| Formula | Case | Method | Computed gap between the filled and empty levels at Γ (in a periodic sheet of 63 atoms) [eV] |
|---|---|---|---|
| system of one Ne atom and a single unsupported 1H-MoTe₂ sheet without defects | at the physisorption minimum | r2SCAN+rVV10 | 1.16 |